Simulation summary

Compound & Symmetry & Functional & Remark & Highest zone-center phonon [cm⁻¹] \\
\hline
Ca1 Ga3 Zn1 & I$\bar{4}$m2, tetragonal & HSE12 & without LO-TO splitting & 249 \\